Calculated properties

[transition-state theory on r²SCAN+rVV10 (no better than guessing on published processes)] bare Pt(111) as against amorphous SiO2 with 4.1 × 10¹⁴ OH/cm², initial uptake of HfCl4 after the inhibitor butanethiol (100 Pa; a layer with a one-molecule gap in each cell wherever it stays), 10 Pa precursor partial pressure (remark: this method missed its lab check on sticking probabilities; first steps on ideal surfaces, not a film's selectivity; one patch of a glass that a learned potential made; the limits are for a further step that takes 1 s or no time; the slab has a lower form; this approach missed its lab check on selectivity; uptake on Pt(111) is rough): lower limit of the common logarithm of the Pt(111)-to-SiO2 uptake-rate ratio at 150 °C = -6.8, lower limit of the common logarithm of the Pt(111)-to-SiO2 uptake-rate ratio at 250 °C = -8.6, lower limit of the common logarithm of the Pt(111)-to-SiO2 uptake-rate ratio at 350 °C = -9.8, upper limit of log10 of the uptake rate on Pt(111) over that on SiO2 at 150 °C = 0.0, upper limit of log10 of the uptake rate on Pt(111) over that on SiO2 at 250 °C = -0.1, upper limit of log10 of the uptake rate on Pt(111) over that on SiO2 at 350 °C = -0.2